{"compound": "Cs2HgSe", "space_group": "Fm-3m", "method": "DFT-PBEsol", "remark": "doubtful", "m_h* (harmonic average over directions) [m_e]": 0.878}
{"compound": "Rb2SrSe2O8", "space_group": "R-3m", "method": "DFT (r2SCAN)", "remark": "doubtful", "m_h* (harmonic average over directions) [m_e]": 4.994}
{"compound": "Pb3SnSe2S2", "space_group": "C2/m", "method": "HISS", "remark": "doubtful", "m_h* (harmonic average over directions) [m_e]": 0.113}
{"compound": "Sr2Pb4Te5S", "space_group": "C2/m", "method": "DFT (r2SCAN)", "m_h* (harmonic average over directions) [m_e]": 0.224}
{"compound": "Sn2Ge7Si", "space_group": "P1", "method": "HSE03", "m_h* (harmonic average over directions) [m_e]": 0.058, "alloy formation enthalpy from the I-4 parent compounds Ge9Si and Sn9Si [meV atom⁻¹]": 23.61}
{"compound": "Mg2Cd2HgTe5", "space_group": "R3m", "method": "DFT-PBEsol", "m_h* (harmonic average over directions) [m_e]": 0.157, "Hill-averaged shear modulus G_H [GPa]": 12.98, "isotropic Young's modulus in the Voigt–Reuss–Hill (VRH) scheme [GPa]": 35.06, "elastic tensor component C11 [GPa]": 61.12, "elastic tensor component C12 [GPa]": 31.04}
{"compound": "Li2TiTeO6", "space_group": "Fm-3m", "method": "DFT (r2SCAN)", "remark": "doubtful", "m_h* (harmonic average over directions) [m_e]": 1.368}
{"compound": "LiCuHgSiS4", "space_group": "I-4", "method": "DFT-PBEsol", "remark": "doubtful", "m_h* (harmonic average over directions) [m_e]": 0.796}